DFT results

According to HSE06, triclinic SrMo$_2$O$_4$ (P$\bar{1}$) has an enthalpy of formation of -2.15 eV per atom.

At the r2SCAN level, tetragonal Mo$_5$SiAs$_2$ (I4/mcm) shows an enthalpy of formation of -0.16 eV per atom.

According to r2SCAN, orthorhombic VCoGe (Pnma) has an enthalpy of formation of -0.28 eV per atom.

At the r²SCAN+rVV10 level, tetragonal TlLaIn$_4$I$_8$ (I$\bar{4}$) shows an enthalpy of formation of -0.88 eV per atom.

According to r2SCAN, cubic OsO$_3$ (Pm$\bar{3}$m) has an enthalpy of formation of -1.05 eV per atom.

At the r2SCAN level, orthorhombic GaO (Pbca) shows an enthalpy of formation of -1.77 eV per atom.

At the r²SCAN+D4 level, rhombohedral TaSi$_2$P$_4$ (R3m) shows an enthalpy of formation of -0.38 eV per atom.

According to r2SCAN, rhombohedral LiAl$_4$O$_5$(OH)$_3$ (R3m) has an enthalpy of formation of -2.59 eV per atom.

According to HSEsol, monoclinic YZr$_2$Pt$_2$AuSb$_4$ (Cc) has an enthalpy of formation of -0.97 eV per atom.

According to r2SCAN, rhombohedral In$_3$GeO$_6$ (R$\bar{3}$) has an enthalpy of formation of -1.67 eV per atom.

According to r2SCAN, orthorhombic ZrPdSb (Pnma) has an enthalpy of formation of -0.80 eV per atom.

At the r²SCAN+rVV10 level, trigonal TeSe$_2$ (P$\bar{3}$m1) shows an enthalpy of formation of 0.00 eV per atom.

At the r2SCAN level, trigonal TiW$_2$C$_3$ (P$\bar{3}$m1) shows an enthalpy of formation of -0.22 eV per atom.

At the r²SCAN+rVV10 level, half-Heusler ScPtSb shows an enthalpy of formation of -1.29 eV per atom.

At the HSE06 level, Os2TaAl (Fm-3m) shows an enthalpy of formation of -0.78 eV per atom.

At the r2SCAN level, cubic WSi$_2$O$_7$ (Pa$\bar{3}$) shows an enthalpy of formation of -2.69 eV per atom.

At the r²SCAN+rVV10 level, Na6BP(PO4)2 (Imm2) shows an enthalpy of formation of -2.11 eV per atom.

According to r2SCAN, Ti2Sn3O10 (Pca21) has an enthalpy of formation of -2.43 eV per atom.

According to r2SCAN, rhombohedral MoRe$_2$B$_6$ (R$\bar{3}$m) has an enthalpy of formation of -0.44 eV per atom.

At the r2SCAN level, SmPd5Au4 (P4/m) shows an enthalpy of formation of -0.42 eV per atom.

According to r²SCANh, LiTaSF4 (Imm2) has an enthalpy of formation of -2.94 eV per atom.

At the r2SCAN level, Y4TaN5 (I4/m) shows an enthalpy of formation of -1.77 eV per atom.

At the r2SCAN level, trigonal ZnBe$_5$O$_6$ (P31m) shows an enthalpy of formation of -2.71 eV per atom.

At the r2SCAN level, rhombohedral LuV(BO$_3$)$_2$ (R$\bar{3}$) shows an enthalpy of formation of -2.97 eV per atom.